First-principles data

Task: estimate the RPBE+D3 result for PbSiCl6 (C2, #5) (uniaxial strain ∥ [100]: +1.2%).
Answer: hole mass (harmonic mean over directions) 2.434 m_e